* orthorhombic Pd₂CoFe (space group Pmmm, #47): PBE unit cell dimension a 2.682 Å, cell parameter along the b axis 3.770 Å, c 5.389 Å, density 9.985 g/cc, mean NN distance 2.671 Å, minimum atomic pair distance r_min 2.667 Å
* trigonal VTiS₄ (space group P-3m1, #164), at a (0001) biaxial strain of -2.4%: r2SCAN+rVV10 N(E) within ~0.4 eV of EF 0.422 states/eV per atom
* monoclinic Ni₃IrGeSi₃ (space group Pm, #6), substitutional antimony on the silicon site (next to 2 Ge, 1 Ir and 5 Ni), 8.33% Sb doping: PBEsol unit cell dimension a 5.284 Å, cell parameter along the b axis 3.410 Å, c 5.818 Å, average distance from the dopant site to its 8 nearest neighbors 2.612 Å, volume change per atom 2.421 %
* monoclinic MoW₂S₆ (space group Cm, #8), atomically thin sheet, 1 layer thick: HSE06@PBE ionisation energy 5.95 eV